Within r²SCAN molecular dynamics, the recoil ejection of ZnCl from the surface of initially clean amorphous InGaZnO₄ in which O is replaced by 2 Cl, 0.9 per square nanometre (12.04 eV recoil along the outward surface normal applied to ZnCl as a unit, bridging ligands included, 2 Zn-O, 1 Zn-Cl and 1 Cl-Zn surface bonds, Zn 1.37 Å beneath the topmost atom, 1.16 nm² supercell, T = 0 K, single MD trajectory) (remark: a learned potential made the glass) is found to have a ZnCl center-of-mass kinetic energy along the surface normal at 10.55 fs of 11.34 eV, a ZnCl center-of-mass kinetic energy along the surface normal at 22.09 fs of 10.21 eV, a ZnCl center-of-mass kinetic energy along the surface normal at 34.09 fs of 8.95 eV, a ZnCl center-of-mass kinetic energy along the surface normal at 47.01 fs of 7.60 eV, a ZnCl center-of-mass kinetic energy along the surface normal at 61.13 fs of 6.18 eV and a ZnCl center-of-mass kinetic energy along the surface normal at 75.32 fs of 4.90 eV.